With HSE06, we obtain for K2PbBeBr6 (space group R3) a calculated band-gap energy of 4.7 eV.
Calculations on Ag3BiTe3 (space group R-3) with r2SCAN+rVV10 yield a band center ε_5s − E_VBM of occupied Te states of -11.04 eV, a 5p-projected electron count per Te site in the occupied bands of 4.6 and a band center ε_5p − E_VBM of occupied Te states of -2.52 eV.
With r2SCAN+rVV10, we obtain for Ba2LaGeS5 (space group Cmc21) a ħω_p of 2.32 eV, a v_F,rms of 12.1 ×10⁵ m/s, a product of resistivity and mean free path of 109 ×10⁻¹⁶ Ω m², a minimum plasma frequency of 0.09 eV, a largest principal value of ω_p of 4.02 eV and a ρλ along the most favorable axis of 36.6 ×10⁻¹⁶ Ω m².
With r2SCAN shifted to the HSE06 gap, we obtain for LiLaZr2N4 (space group Cmcm) a refractive index n_a at 589 nm of 3.72, a refractive index along the b axis at 589 nm of 3.18 and a refractive index n in the crystallographic c direction at λ = 589 nm of 3.02.